Calculated properties

r2SCAN+rVV10 run on bare Ru(0001), reaction RuO4 → RuO3* + O* at a full inhibitor layer of acetylacetone (enol) (bound by Hacac → C5H7O2* + ½ H2; 2.5 per nm²), 1.57 nm² cell (remark: not checked against measurements; the inhibitors move aside, over an unknown barrier) finished: transition-state energy referenced to the reactants at infinite separation = -3.28 eV, transition-state energy difference between the inhibited and uninhibited surfaces (inhibited − uninhibited, each at its best site) = 1.99 eV, energy change of reaction from isolated reactants to adsorbed products = -4.32 eV
HSE06 on r2SCAN geometries run on amorphous InGaZnO₄ cooled from the melt at 270 K/ps, O atom (bonded to 1 In, 1 Ga and 2 Zn; to 1 In, 1 Ga and 1 Zn without the defect; 3.74 Å from the defect) at interstitial H (charge -1; as a hydroxyl; nearest metals Zn at 2.4 Å, Zn at 2.5 Å, Ga at 2.5 Å, Zn at 2.9 Å and Zn at 3.1 Å) (remark: such values missed their lab check; a learned potential made the glass; metals trap two of the electrons, and in HSE06 such forms are almost never as stable as charge +1) finished: NQCC C_Q for ¹⁷O = 1.95 MHz